Computed values

Compound, Symmetry, Theory, Remark, Result
Ca4H6BrCl, No. 12, MS0, doubtful, electron effective mass 0.71 m_e
Hf7W6O30, No. 143, BLYP, -, volume 14.5 Å³/atom